Calculated properties

crystal & symmetry & case & functional & remark & substitution energy E_sub [eV] \\
\hline
Ta2Si (ditantalum silicide) & I4/mcm, tetragonal & magnesium at the tantalum position, 1-in-16 replacement & DFT-HSE06 & - & 1.69 \\
strontium palladium indium arsenide (Sr2Pd4InAs3) & C222, orthorhombic & platinum at the palladium position (site 1 of 3), 1-in-12 replacement & PET-OMat-S (machine-learned potential) & - & 0.13 \\
lutetium thallium sulfide (LuTlS2) & R-3m, rhombohedral & cadmium at the thallium position, 1-in-7 replacement & PET-OMat-S (machine-learned potential) & - & 1.15 \\
Mg2GeO4 & Fd-3m & Be substituting for Mg, 1 in 8 & DFT-HSE06 & doubtful: it includes the strain energy of another functional's geometry & 1.51 \\
Y2Zn4GaAl3 & P-4m2 & Hg substituting for Ga, 1 in 4 & DFT-HSE06 & - & 0.38 \\
rhombohedral CuLaO3 & - & chlorine at the copper position, 1-in-8 replacement & DFT-PBEsol & doubtful & 3.69 \\
PbKF2Br & C2/c, monoclinic & rubidium at the potassium position, 1-in-6 replacement & DFT-PBEsol & - & 0.10 \\
Ca-Y-Al compound CaY2Al9 & R-3m, rhombohedral & tungsten at the calcium position, 1-in-4 replacement & DFT-HSE06 & doubtful & 2.83 \\
magnesium nickel phosphide (MgNiP) & P63/mmc, hexagonal & tellurium at the phosphorus position, 1-in-8 replacement & AM05 & - & 1.12 \\
1T-PtSe2 & P-3m1 & B substituting for Pt, 1 in 9 & r2SCAN+rVV10 & doubtful: it includes the strain energy of another functional's geometry & 2.59 \\
Ta-Nb-Ru-Co compound Ta2Nb2RuCo7 & C2/m, monoclinic & platinum at the cobalt position (site 3 of 4), 1-in-21 replacement & MACE-MPA-0 (machine-learned potential) & - & -0.51 \\
Sc-Rh-In compound Sc3Rh2In3 & P-62m, hexagonal & aluminum at the indium position, 1-in-9 replacement & DFT-HSE06 & doubtful: it includes the strain energy of another functional's geometry & 0.07 \\
Fe2Co3 & I4/mmm & Ir substituting for Co (8-fold site), 1 in 15 & DFT-PBEsol & - & 0.29 \\
rhodium germanide (RhGe4) & P3121, trigonal & aluminum at the germanium position (site 1 of 3), 1-in-24 replacement & DFT-HSE06 & - & -0.65 \\
beryllium cadmium selenide (BeCd3Se4) & P-43m, cubic & gallium at the cadmium position, 1-in-12 replacement & DFT-r2SCAN & - & 1.36 \\
Ti-V-Cr-Mn compound TiVCrMn & P4mm, tetragonal & tungsten at the manganese position, 1-in-8 replacement & PET-OMat-S (machine-learned potential) & - & 1.01 \\
ordered PbS0.2Se0.4Te0.4 & Fmm2, orthorhombic & antimony at the tellurium position (site 1 of 2), 1-in-6 replacement & DFT-PBEsol & - & 1.09 \\
Sr-Cu-Al compound Sr3Cu9Al2 & C2/m, monoclinic & zinc at the copper position (4-fold site), 1-in-18 replacement & DFT-PBEsol & - & -0.25 \\
3R-CuLaO2 & - & niobium at the lanthanum position, 1-in-8 replacement & DFT-r2SCAN & - & 4.81 \\
FrAt (francium astatide) & Pm-3m, cubic & iodine at the astatine position, 1-in-16 replacement & LAK & doubtful: it includes the strain energy of another functional's geometry & -0.25 \\
Mo-Al compound Mo3Al8 & C2/m, monoclinic & silver at the aluminum position (site 4 of 4), 1-in-24 replacement & PET-OMat-S (machine-learned potential) & - & 1.60 \\
AlB2-type hafnium diboride & - & niobium at the hafnium position, 1-in-8 replacement & DFT-r2SCAN & - & 0.91 \\
Ti8SiC3 & R-3m, rhombohedral & hafnium at the titanium position (3-fold site), 1-in-16 replacement & r2SCAN+SOC & - & -0.36 \\
L12 GaFe3 & Pm-3m, cubic & tungsten at the iron position, 1-in-24 replacement & GAM & doubtful: it includes the strain energy of another functional's geometry & 1.68 \\